Crystal & System & Method & Remark & Conversion-step reaction energy (negative = exothermic) [eV] \\
\hline
bare CaO(100) & reaction Ca* + Ga(CH3)3(g) → [1 Ga in Ca's place, with 1 CH3 adsorbed]* + Ca(CH3)2(g) at a top Ca atom (originally bonded to 5 O), 1.37 nm² cell & rev-vdW-DF2//r2SCAN+rVV10 & not checked against measurements & 4.19 \\
pristine (101) facet of anatase TiO2 & reaction Ti* + SnCl4(g) → [1 Sn in Ti's place]* + TiCl4(g) at a top Ti atom (originally bonded to 5 O), A = 1.55 nm² per surface cell & rev-vdW-DF2//r2SCAN+rVV10 & not checked against measurements & 1.66 \\
bare (111) facet of bixbyite-structured Y2O3 & reaction Y* + In(CH3)3(g) → [1 In in Y's place]* + Y(CH3)3(g) at a top Y atom (originally bonded to 5 O), A = 1.94 nm² per surface cell & ωB97M-V//r2SCAN+rVV10 & not checked against measurements & 5.31 \\